Calculated properties

compound  symmetry  case  theory  remark  vacuum work function [eV]
Co$_2$Ge  Pnma  (0 1 0)-oriented surface, slab thickness = 7.6 Å  DFT (PBEsol)  -  4.84
PbSr  Cmcm  (0 1 0)-oriented surface, slab thickness = 18.6 Å  DFT (PBE)  -  2.37
L10 NiPd  -  (1 1 0)-oriented surface, slab thickness = 9.4 Å  DFT (r2SCAN)  -  4.88
Mg$_2$PdZn  Fm$\bar{3}$m  (1 1 0)-oriented surface, slab thickness = 9.1 Å  DFT (r2SCAN)  -  3.88
Al$_6$TaTi  C2/m  (0 1 0)-oriented surface, slab thickness = 3.8 Å  DFT (PBE)  -  3.90
HfSi$_2$Ti  P2$_1$/m  (0 1 0)-oriented surface, slab thickness = 7.4 Å  DFT (r2SCAN)  -  3.77
CoMn$_2$O$_3$  Immm  (0 0 1)-oriented surface, slab thickness = 17.8 Å  DFT (PBEsol)  -  3.79
CoRh  R$\bar{3}$m  (11$\bar{2}$0)-oriented surface, slab thickness = 5.3 Å  AM05  -  4.17
MoReS$_4$  Pm  atomically thin sheet, number of layers: 1  rev-vdW-DF2  -  4.73
ZrTiSe3Te  Pm  sheet, 2 layers  r2SCAN+D3(BJ)  doubtful  5.19
L10 CuNi  P4/mmm  (1 1 0)-oriented surface, slab thickness = 13.8 Å  DFT (PBEsol)  -  5.01
NbSiC2  R3m  (11-20) surface, 8.0 Å film  AM05  -  3.78
Pd$_3$Ti$_2$  Cmcm  (0 0 1)-oriented surface, slab thickness = 6.8 Å  DFT (PBEsol)  -  4.36
VFeSb  F-43m  (110) surface, 6.1 Å film  DFT (PBE)  doubtful  4.32
GeNiPtSi  P2$_1$/m  (0 1 0)-oriented surface, slab thickness = 5.4 Å  DFT (PBEsol)  -  4.67
VMoN2  P-3m1  (10-10) surface, 9.6 Å film  DFT (PBEsol)  -  4.42